When a pair of neutral N and Ag atoms in vacuum (lowest unrestricted SCF solution located) is calculated with scalar-relativistic r2SCAN, the 2M_S at R = 0.15 Å is 2, the 2M_S at R = 0.2 Å is 2, the 2M_S at R = 0.25 Å is 2, the 2M_S at R = 0.3 Å is 2, the 2M_S at R = 0.35 Å is 2 and the 2M_S at R = 0.4 Å is 2.